{"compound": "Ca₂Cs₂H₂Cl₃F", "space_group": "Cmcm", "method": "TM", "remark": "doubtful: it includes the strain energy of another functional's geometry", "configurational energy (Fmmm ordering taken as zero) [meV per atom]": -0.699}